DFT results

Calculations on an O atom (neighbours Ga at 1.84 Å (which has 4 O), Ga at 1.87 Å (4 O), Ga at 1.97 Å (5 O); 3.14 Å from the defect) at an O vacancy (charge +2; the missing O was bonded to 3 Ga; nearest metals Ga at 1.5 Å, Ga at 2.0 Å, Ga at 2.8 Å, Ga at 3.0 Å and Ga at 3.4 Å) in amorphous Ga-Zn oxide (Ga:Zn = 5:1) with r2SCAN ΔSCF (remark: not checked against measurements; a learned potential made the glass; without the cell's charged background, about 0.2 eV higher per unit of positive charge) yield an O 1s BE shift vs. mean O BE of the defect-free film of -0.11 eV.
Calculations on diffusion of the pair of substitutional Si and a vacancy on Ta sites along the (10-13) twin boundary in WC-type TaN with RPBE (remark: not checked against measurements; not relaxed in its magnetic state) yield a minimum migration barrier over directions, relative to the bulk value of -0.98 eV and a migration barrier in the easiest direction minus the bulk's, plus the segregation energy of -3.96 eV.
Calculations on Sn/β-Si3N4(0001) (single adatom, clean surface) with r2SCAN+rVV10 (remark: the surface is metastable, as it has a lower form) yield a d_min(adatom–N) at the saddle point of the lowest-energy hopping path of 2.25 Å, an adatom height at the transition state of the easiest hop, relative to the clean surface's outermost atom of 0.87 Å, a Bader charge at the transition state of the lowest-barrier hop of 1.15 e and an absolute Hirshfeld spin moment of the adatom at the saddle point of the easiest hop of 0.01 μ_B.
With r2SCAN, we obtain for ZnO (P63mc) with As on 2.78% of the Zn sites (1.2×10²¹ cm⁻³) (periodic array of neutral dopants, at the undoped r2SCAN lattice, site symmetry m, no spin-orbit coupling) (remark: not checked against measurements; another form is close in energy, and other methods may prefer it) an electron–dopant scattering potential (rms matrix element × cell volume) for states 0.60 Å⁻¹ apart and 1.05 eV from the band edge of 140 eV Å³.
Calculations on the transition state of the gas-phase protolysis SiH2IN(CH3)2 + HI → SiHI2N(CH3)2 + H2 (singlet path) with ωB97X-D3(BJ) yield an imaginary frequency magnitude of 516 cm⁻¹, a d(Si–H) of the additional bond between the reactants of 1.85 Å, a MBO of the extra Si–H bond between the two reactants of 0.21 and a total Hirshfeld charge of the reactant 1 fragment of 0.26 e.
With r2SCAN ΔSCF, we obtain for interstitial Ti in monoclinic HfO2 in P21/c (charge 0, atom: O with 1 Ti at 2.06 Å and 3 Hf at 2.09 to 2.16 Å, 2.1 Å from the defect) (remark: such values missed their lab check; the ground state's spin is unsure) an O 1s core-level shift relative to the same site in the perfect crystal of 0.37 eV, an O 1s binding energy minus its site-averaged value in the defect-free lattice of 0.13 eV, an O 1s initial-state CLS vs. the equivalent site in defect-free bulk of 0.52 eV and a final-state term of the O 1s CLS (referenced to the equivalent site in the defect-free bulk) of -0.15 eV.
Calculations on the reaction GaCl3(TMEDA)* + 3 H* (on O) → Ga vacancy holding 3 H + GaCl3(TMEDA)(g) (TMEDA = tetramethylethylenediamine) at a top Ga atom (originally bonded to 3 O) on bare (010) surface of β-Ga2O3 (lateral cell area of 1.37 nm²) with ωB97M-V//r2SCAN+rVV10 (remark: not checked against measurements; a state may be metastable; the surface is metastable, as it has a lower form) yield an energy required for desorption of the etch product of 3.71 eV.
Calculations on the reaction AlH2(iPr-amd)* → AlH(iPr-amd)* + H* on Al-terminated Ni2Al3(10-11) (iPr-amd: N,N'-diisopropylacetamidinate) with harmonic transition-state theory on RPBE//rev-vdW-DF2 yield a log10 k_fwd (s⁻¹) at 200 °C of 13.0, a log10 k_fwd (s⁻¹) at 300 °C of 13.1, a log10 k_fwd (s⁻¹) at 400 °C of 13.1, a common logarithm of the rate constant of the back reaction in s⁻¹ per site, at 300 °C and unit coverages of 8.1 and a log10 γ at 300 °C, γ = reaction probability per gas-surface collision of -6.5.
With r2SCAN, we obtain for substitutional Sb at a Si site of the coincidence interface joining Si-terminated NiSi2(111) to N-terminated TiN(111) (substituting at the Si site of greatest compression, areal density one solute per 0.88 nm², 7:12 cell matching, rotation angle 10.9°, TiN in-plane strains of -2.8% and -2.8%) (remark: not checked against measurements; an idealized interface, with no sites tried inside the TiN) an energy of the segregated solute minus that of the solute on a substitutional site in bulk NiSi2 of 1.88 eV.
With HISS, we obtain for H_i in a-In-Si-Zn-O (In:Si:Zn = 3:1:2) (mean over sites, EF = E_CBM, vs. ½H2) (remark: a learned potential made the glass; not checked against measurements; some of its traps are shallow in r2SCAN, and may ionise in a larger cell) a formation energy at charge -1 of 0.10 eV.
Calculations on a Zn atom (bonded to 4 O at 1.93 to 2.08 Å) in amorphous phase of In-Ga-Zn-O with 1:1:4 cation stoichiometry (defect-free, melt-quenched sample 5) with r2SCAN (remark: such values missed their lab check; a learned potential made the glass) yield a ⁶⁷Zn NQCC (C_Q) of -17.0 MHz and a quadrupolar asymmetry of 0.59.
Calculations on the point defect As_In in ZB InP (+1 charge state, S = 1/2, nearly tetrahedral (Td) symmetry) with r2SCAN on HSE06 geometries yield a sum of As atomic spin populations of 0.06 electrons, a sum of In atomic spin populations of 0.08 electrons and a sum of P atomic spin populations of 0.86 electrons.
With r2SCAN+rVV10 on r2SCAN geometries, we obtain for one impact of a neutral 35 eV Ar atom on bare TiN(100) (incident along the normal, aimed at a point 0.1 Å from the highest atom, which is N, on a line that passes 0.10 Å from N at the top and 0.10 Å from Ti 2.2 Å below the top, slab at 0 K, at the moment of the greatest force on the projectile) (remark: not checked against measurements; one trajectory, not a mean) a PE vs. resting slab + distant projectile of 17.55 eV.
Calculations on a Zn atom (neighbours O at 1.90, 1.94, 2.03 and 2.18 Å; nearest metal In at 2.77 Å; 2.93 Å from the defect) at interstitial H (charge +1; as a hydroxyl; nearest metals Zn at 2.5 Å, Zn at 2.5 Å, Zn at 2.5 Å, In at 2.7 Å and In at 2.8 Å) in amorphous In-Zn-O with In:Zn = 1:1 with HSE06 on r2SCAN geometries (remark: such values missed their lab check; a learned potential made the glass; includes a lasting rearrangement of the glass) yield a ⁶⁷Zn NQCC (C_Q) of 32.8 MHz and a quadrupolar asymmetry of 0.73.
Calculations on HCO on the (111) face of iridium precovered by N,N′-dimethylacetamidinate at 2.5 per nm² (1.61 nm² cell, Me-amd: N,N'-dimethylacetamidinate) with rev-vdW-DF2 yield a net atoms-in-molecules (AIM) charge of the adsorbate of -0.38 e, a work-function difference between the surface with and without the adsorbate of -0.03 eV and an upper end of the adsorbate's harmonic vibrational spectrum of 2807 cm⁻¹.
Calculations on a surface Al atom (bonded to 3 N and F; 1.8 Å below the adsorbate-free surface's top heavy atom; one of 2 alike) beside intact adsorbed EtOH on AlN(0001), with three F for every four top Al atoms (coverage 1.00 per nm²) with HSE06 ΔSCF on r2SCAN+rVV10 geometries (remark: its lab check passed, but had no case like this; the slab has an unscreened polarization field; the slab's own field lowers the top's lines by roughly 0.55 eV against the substrate's; its calibration, in a metal, may not carry over; a bond of the surface opens) yield an Al 2p3/2 binding energy (referenced to the vacuum level of the adsorbate-free surface, calibrated to one measured line) of 81.10 eV.